Computed values

α-quartz GeO$_{2}$ (P3$_{1}$21), V$_\text{Ge}$, total spin moment of 1 μB in the -3 charge state and 0 μB in the -4 charge state
functional: HSE06 + one-dimensional multiphonon theory
remark: one charge is never the lowest (negative U); an unsure charge correction; the carrier changes its orbital on the way; one vibration describes it poorly; from an extrapolated curve; other routes probably dominate; such values missed their lab check badly, and real capture can be far faster
direct multiphonon capture cross-section at 300 K (hole capture at charge -4): 5.3e-20 cm²
direct multiphonon capture cross-section at 150 K (hole capture at charge -4): 1.5e-20 cm²
direct multiphonon capture cross-section at 450 K (hole capture at charge -4): 2.9e-19 cm²
direct multiphonon capture coefficient at 300 K (hole capture at charge -4): 1.9e-13 cm³/s
activation energy of the capture cross-section near 300 K (hole capture at charge -4): 0.08 eV

vacant O site near the boundary between SiO$_{2}$ and GaN(1-100), in a-SiO$_{2}$, 2.3 Å from interface 1, site bonded to 2 Si, E$_{F}$ at the GaN VBM, referenced to molecular O$_{2}$
functional: HISS
remark: one site in one model; not checked against measurements
formation energy (charge +2): 2.34 eV
formation energy (charge +1): 4.57 eV
formation energy (charge 0): 5.88 eV

reaction HOCl + Si(OH)$_{3}$(GeH$_{3}$) → HCl + Si(OH)$_{3}$(OGeH$_{3}$) in aqueous solution, 1 M undissociated species in pure water, implicit solvent only
functional: ωB97M-V/SMD//B3LYP-D4
remark: checked against only a few measurements
Gibbs energy of reaction at 25 °C: -385.0 kJ/mol
electronic energy of reaction: -392.3 kJ/mol

extra O atom at an interstitial site near the amorphous Al$_{2}$O$_{3}$/amorphous InGaZn$_{4}$O$_{7}$ interface, distance to interface 1 = 0.1 Å, in a-Al$_{2}$O$_{3}$, CN(O) = 2 at q = +2, CN(Al) = 2 and CN(Zn) = 3 at q = -2
functional: TASK
remark: one site in one model; not converged with the cell's size; its depth differs with its charge; the same calculation in HSE06 missed its lab check
effective correlation energy U (charge +1): -0.43 eV

vacant O site near the interface between SiO$_{2}$ and relaxed Si$_{0.5}$Ge$_{0.5}$(001), at a depth of 3.1 Å in amorphous SiO$_{2}$ from interface 1, 2-fold coordinated by Si
functional: TASK
remark: one site in one model; shallow levels aren't counted
stable charge across the gap of Si0.5Ge0.5: 0.00 e

amorphous indium gallium zinc oxide with an atomic ratio of In:Ga:Zn = 2:1:3, O atom (bonded to 4 Zn; 3.35 Å from the defect) at interstitial H (charge +1; as a hydroxyl; nearest metals Ga at 2.4 Å, In at 2.5 Å, Zn at 2.6 Å, Zn at 2.7 Å and In at 3.2 Å)
functional: LAK on r2SCAN geometries
remark: such values missed their lab check; a learned potential made the glass; includes a lasting rearrangement of the glass
quadrupole coupling C_Q of ¹⁷O: 1.44 MHz

titanium atom replacing sulfur in a free-standing 1T-HfS$_{2}$ monolayer
functional: DFT-HSE06
remark: the same atoms are lower as another defect; may be a broken-symmetry spin state; such sites, shapes and spins missed their lab check
net spin moment (charge -1): 1 μB
net spin moment (charge -2): 0.0 μB

inward migration of F at the ZrSi$_{2}$(021) surface with Si termination, axis convention c < a < b, Γ_F = 4.9 nm⁻² (3 atoms per cell), only the most weakly bound adatom moves, most stable surface site → most stable site 0–2.58 Å deep
functional: rev-vdW-DF2 + harmonic transition-state theory
remark: not checked against measurements; the saddle leads to a state with another adatom moved
log10 of the rate constant in s⁻¹ (200 °C): -25.1
log10 of the rate constant in s⁻¹ (300 °C): -18.6
log10 of the rate constant in s⁻¹ (400 °C): -14.0

substrate-free Hf$_{0.5}$Zr$_{0.5}$O$_{2}$ film 6 cation layers thick, cut parallel to the (100) plane of the non-polar Pbcn crystal, indexed with a = 4.9 Å, b = 5.7 Å, c = 5.2 Å, alternating Hf/Zr layers, coverage of 1 HF per 30 Å² surface cell on each side
functional: HSE06 on r2SCAN+rVV10 geometries
remark: not checked against measurements; the bare film is only metastable; sensitive to the arrangement of H
change in ionisation energy from the bare film (from the bulk band edge, mean of both faces): 0.36 eV

the aqueous cleavage of the Si-Si bond of SiH3-SiH3 (a cluster model of silicon) by HF, 2 further explicit waters, etchant at 1 mol/L, associative path
functional: ωB97M-V/SMD//B3LYP-D4
remark: this method missed its lab check; the change with temperature is unreliable
Gibbs energy barrier at 80 °C (largest rise from the reactants or any minimum reached first): 123.0 kJ/mol
log10 of the Eyring rate per bond in s⁻¹ (80 °C, 1 mol/L of etchant): -5.3

dissociation of adsorbed Si$_{2}$H$_{6}$ into 2 adsorbed SiH$_{3}$ on Ir(111) at an acac precoverage of 3.1 nm⁻², 1.61 nm² cell, acac: acetylacetonate
functional: r2SCAN+rVV10//rev-vdW-DF2
remark: not checked against measurements; it may split as it lands; a bond is so stretched that an adsorbate may be little more than its pieces; the layer rearranges into a higher form than its reference, and a lower one may exist; the layer has a lower arrangement that the search missed; the search may have missed a lower arrangement of the layer
reaction energy (each species adsorbed separately): -4.05 eV

monoclinic HfO$_{2}$, La$_\text{Hf}$–H$_\text{i}$ pair, C1-symmetric defect with net charge +1
functional: RPBE at r2SCAN's lattice
bond length H-O (at the defect): 0.982 Å
distance H···O (to the nearest acceptor that the defect's H faces): 1.832 Å